Q: What does rev-vdW-DF2 give for the reaction CCHCHCCHC* → CCHCHC* + CHC* on Rh(111) precovered with 3.0 I per nm² (1.01 nm² cell)?
A: The d_TS(C–C) of the breaking bond is 2.21 Å, the TS imaginary mode frequency with a frozen slab (absolute value) is 232 cm-1, the transition-state net Bader charge of the adsorbate is -0.93 e and the ΔE_ZPE‡ for the forward reaction is -0.12 eV.

Task: estimate the rev-vdW-DF2 result for scission of surface-bound CHC into surface-bound CH and a carbon adatom on Ru(0001).
Answer: d_TS(C–C) of the breaking bond 2.12 Å, TS imaginary mode frequency with a frozen slab (absolute value) 265 cm-1, transition-state net Bader charge of the adsorbate -0.89 e and ΔE_ZPE‡ for the forward reaction -0.05 eV

Task: estimate the rev-vdW-DF2 result for the reaction CCC* → C2* + C* on the Si-terminated tetragonal MoSi₂(112) surface.
Answer: d_TS(C–C) of the breaking bond 2.03 Å, TS imaginary mode frequency with a frozen slab (absolute value) 333 cm-1, transition-state net Bader charge of the adsorbate -3.99 e and ΔE_ZPE‡ for the forward reaction -0.08 eV